First-principles data

crystal; space group; system; theory; remark; result
C; Fd-3m; substitutional Be impurity paired with the vacancy, net spin 1 μB at charge +1 and 0 μB at charge 0; HISS; -; "ΔQ (+1/0) 0.68 amu^½ Å; maximum displacement of any atom between the q = +1 and q = 0 geometries 0.17 Å"
α-cristobalite SiO2(101) slab with 4.9 single Si–OH groups per square nanometer of surface; -; "reaction O-W(NtBu)2(NMe2)* + H2S → O-W(NtBu)2(SH)* + HNMe2 (co-reactant's ligand exchange; following O-H* + W(NtBu)2(NMe2)2 → O-W(NtBu)2(NMe2)* + HNMe2; the grafted W is bonded to one O of the surface), 1.63 nm² cell"; r2SCAN+rVV10; -; "vacuum-referenced highest occupied level of the unreacted slab -5.58 eV; E_LUMO of the slab vs. vacuum (before the step) -1.39 eV; outward dipole change Δμ per cell (TS − initial surface) -0.28 e Å"
hydroxylated monoclinic HfO2(001), with 7.6 bridging OH per nm², then modified (OH replaced by Cl: 0.9 per nm²); -; recoil ejection of HfCl from the surface, kick along the outward normal to the group HfCl as a whole with ligands that it shared with its neighbours, which has 5 Hf-O and 1 Cl-Hf bonds to the surface and whose Hf lies 1.80 Å below the highest atom, 1.06 nm² cell at 0 K; r²SCAN; -; "mean length of its Hf–O bonds with the surface prior to the kick 2.07 Å; d(Cl–Hf) for the bond to the surface before the kick 2.75 Å; Hf-Cl interatomic distance within the group, before the kick 2.54 Å; initial net Bader charge of the group 1.87 e; QTAIM charge of the kicked Hf atom prior to the kick 2.55 e; average Bader charge on the bonded Hf neighbours prior to recoil 2.61 e"
reaction Ti(C6H6)* → Ti* + C6H6* on Si/Ti-terminated C54-TiSi2(131) (axes a < b < c); -; -; harmonic transition-state theory on rev-vdW-DF2; "this method missed its lab check on barriers; a much lower path may exist; only an estimate, as no saddle converged"; "lg(k_fwd/s⁻¹) at 200 °C -4.6; lg(k_fwd/s⁻¹) at 300 °C -1.4; lg(k_fwd/s⁻¹) at 400 °C 0.8; log10 of the reverse rate constant in s⁻¹ at 300 °C, per site at unit coverages 7.4"
the aqueous cleavage of the Sc-O bond of ScF2(H2O)-OSc(OH)2(H2O) (a cluster model of Sc2O3) by H3PO4; -; 3 further explicit waters, etchant at 1 mol/L, a path on which the metal first binds the new group; r2SCAN-D4/SMD//B3LYP-D4; "this method missed its lab check; includes the metal's uptake of water; the metal may hold too few waters; forms with a further bridge, which can be much lower, were left out"; "Gibbs free energy of association of the separated reactants into the reactant complex at 25 °C -122.6 kJ mol⁻¹; ΔG of TS1 for Sc-O bond formation at 25 °C with respect to the separate reactants -110.7 kJ mol⁻¹; free-energy difference at 25 °C (first intermediate, with the bond intact and a non-water entering group attached to the metal, minus separated reactants) -151.9 kJ mol⁻¹; Gibbs free energy of the second intermediate (bond intact, new non-water ligand on the metal) relative to the separated reactants at 25 °C -126.8 kJ mol⁻¹; free energy of the third transition state (Sc-O bond breaking) with respect to the isolated reactants at 25 °C -114.3 kJ mol⁻¹; product-complex free energy at 25 °C, referenced to the free reactants -124.5 kJ mol⁻¹"
zircon (ZrSiO4); -; substitutional P impurity at the Si site, charge -1, Cs symmetry, atom: the defect's P, with 3 O and 1 Si as neighbours; HSE06 at r2SCAN's lattice; -; Einstein frequency along the stiffest axis (all other atoms fixed) 737 1/cm
aqueous cleavage of the Ga-O bond of Ga(OH)2(H2O)-OSn(OH)3 (a cluster model of an oxide of In, Ga, Zn or Sn, such as IGZO or ITO) by water; -; 3 further explicit waters, in pure water, hydrolysis; LC-ωPBE-D3(BJ)/SMD//B3LYP-D4; "this method missed its lab check; the change with temperature is unreliable; the metal has fewer neighbors than in many solids, so may react far more easily than its film; the metal may hold too few waters; ωB97M-V's barriers on metals are below measured ones; forms with a further bridge, which can be much lower, were left out"; "log10 of the reaction rate per bond in 1/s from the Eyring equation for pure water at 80 °C 8.4; log10 of the reaction rate per bond in 1/s from the Eyring equation for pure water at 160 °C 9.4"
HfZrO4; Pc; substitutional F impurity at the O site paired with a substitutional Ga impurity at the Hf site, polar orthorhombic phase, Hf and Zr in alternate (001) planes, charge -1, spin 1/2, on the O site with 2 Hf and 1 Zr at a mean 2.11 Å, about C1 symmetry, nucleus: Ga with 3 O at 1.97 to 2.00 Å, part of the defect and with the most spin; PBEsol on HSE06 geometries; "this charge is never the stable one; the isotropic part lacks core polarization"; "gallium-69 contact hyperfine constant 6673 MHz; dipolar hyperfine coupling T(⁶⁹Ga) (A∥ = A_iso + 2T) 35.4 MHz"